Compound; Space group; Functional; Result; expt.
Bi2Mg7NiO11; Aem2; r²SCAN+U; "volumetric mass density 5.85 g cm⁻³; energy above the lowest-energy combination of other phases 44 meV atom⁻¹"; -
La3NTe3; #12; r²SCAN+rVV10; "volumetric mass density 6.12 g cm⁻³; energy above the lowest-energy combination of other phases 32 meV atom⁻¹; cohesive energy per atom 5.45 eV atom⁻¹"; -
Fe2Co3Ga; P-3m1; r2SCAN; "volumetric mass density 8.68 g cm⁻³; energy above the lowest-energy combination of other phases -5 meV atom⁻¹; cohesive energy per atom 4.64 eV atom⁻¹; DOS at the Fermi level 0.19 per eV per atom"; -
CoPtP; #62; r2SCAN; "volumetric mass density 12.37 g cm⁻³; cohesive energy per atom 4.99 eV atom⁻¹; DOS at the Fermi level 0.24 per eV per atom"; -
Na2HfTe3; #12; r²SCAN+rVV10; "volumetric mass density 5.76 g cm⁻³; energy above the lowest-energy combination of other phases -50 meV atom⁻¹; cohesive energy per atom 3.84 eV atom⁻¹"; -
Sc9Ge11; #59; r2SCAN; "volumetric mass density 5.25 g cm⁻³; energy above the lowest-energy combination of other phases 30 meV atom⁻¹; cohesive energy per atom 4.72 eV atom⁻¹; DOS at the Fermi level 0.47 per eV per atom"; -
Ta3Ru8Al5; #123; r2SCAN; "volumetric mass density 10.85 g cm⁻³; energy above the lowest-energy combination of other phases 11 meV atom⁻¹; cohesive energy per atom 6.57 eV atom⁻¹; DOS at the Fermi level 0.45 per eV per atom"; -
Mn2Fe8Hg3; #115; r2SCAN; "volumetric mass density 9.95 g cm⁻³; energy above the lowest-energy combination of other phases 64 meV atom⁻¹; cohesive energy per atom 3.41 eV atom⁻¹; DOS at the Fermi level 0.65 per eV per atom"; -
NbGe2; #139; r2SCAN; "volumetric mass density 8.10 g cm⁻³; energy above the lowest-energy combination of other phases 85 meV atom⁻¹; cohesive energy per atom 4.96 eV atom⁻¹; DOS at the Fermi level 0.29 per eV per atom"; NbGe2 (CrSi2 type, P6222): density 8.2 g/cm³ (x-ray density)
KNaNb2O6; #38; r2SCAN; "volumetric mass density 4.49 g cm⁻³; energy above the lowest-energy combination of other phases 12 meV atom⁻¹; cohesive energy per atom 5.93 eV atom⁻¹"; K0.5Na0.5NbO3 (alloy, monoclinic perovskite): density 4.54 g/cm³ (ceramic, X-ray density, X-ray diffraction)
In23CmAs8Se24; #8; r²SCAN+rVV10; "volumetric mass density 5.43 g cm⁻³; energy above the lowest-energy combination of other phases 49 meV atom⁻¹; cohesive energy per atom 3.35 eV atom⁻¹"; -
LaNi3Ge3; P4/nmm; r2SCAN; "volumetric mass density 7.96 g cm⁻³; energy above the lowest-energy combination of other phases 57 meV atom⁻¹; cohesive energy per atom 4.74 eV atom⁻¹; DOS at the Fermi level 0.56 per eV per atom"; -
WFeSi; #216; r2SCAN; "volumetric mass density 10.62 g cm⁻³; cohesive energy per atom 5.93 eV atom⁻¹"; -
ScTiN2; P63/mmc; r2SCAN; "volumetric mass density 4.85 g cm⁻³; energy above the lowest-energy combination of other phases 97 meV atom⁻¹; cohesive energy per atom 6.53 eV atom⁻¹; DOS at the Fermi level 0.28 per eV per atom"; -
Cs6Ag3BiTa2Te12; Fddd; r²SCAN+rVV10; "volumetric mass density 5.62 g cm⁻³; energy above the lowest-energy combination of other phases 43 meV atom⁻¹; cohesive energy per atom 3.36 eV atom⁻¹; DOS at the Fermi level 0.12 per eV per atom"; -
KCa23BiZr3O32; Amm2; r²SCAN0; volumetric mass density 3.72 g cm⁻³; -
GaZr4N4; #63; r2SCAN; "volumetric mass density 6.97 g cm⁻³; energy above the lowest-energy combination of other phases 80 meV atom⁻¹; cohesive energy per atom 6.63 eV atom⁻¹; DOS at the Fermi level 0.33 per eV per atom"; -
Bi2O3; P2/c; r²SCAN+D4; volumetric mass density 9.41 g cm⁻³; Bi2O3 (α (bismite), P21/c): density 9.371 g/cm³ (298 K, X-ray density)
GaReO5; #82; r2SCAN; "volumetric mass density 5.94 g cm⁻³; energy above the lowest-energy combination of other phases 85 meV atom⁻¹; cohesive energy per atom 5.25 eV atom⁻¹"; -
NaLa10Ni2Ru8Si8O; #38; r2SCAN; "volumetric mass density 6.43 g cm⁻³; energy above the lowest-energy combination of other phases 38 meV atom⁻¹; cohesive energy per atom 5.55 eV atom⁻¹; DOS at the Fermi level 0.57 per eV per atom"; -
Y3Ir7Si4; #12; r2SCAN; "volumetric mass density 12.61 g cm⁻³; energy above the lowest-energy combination of other phases 67 meV atom⁻¹; cohesive energy per atom 6.81 eV atom⁻¹; DOS at the Fermi level 0.33 per eV per atom"; -
BN; P-62c; r²SCAN+D4; "volumetric mass density 2.24 g cm⁻³; energy above the lowest-energy combination of other phases 5 meV atom⁻¹"; BN (c-BN, diamond-like, F-43m): density 3.43 g/cm³
Sc2In2N; #166; r2SCAN; "volumetric mass density 5.83 g cm⁻³; energy above the lowest-energy combination of other phases 105 meV atom⁻¹; cohesive energy per atom 4.58 eV atom⁻¹; DOS at the Fermi level 0.57 per eV per atom"; -
Y3SiO5N; Cmc21; r2SCAN; "volumetric mass density 4.97 g cm⁻³; energy above the lowest-energy combination of other phases 28 meV atom⁻¹; cohesive energy per atom 6.95 eV atom⁻¹"; -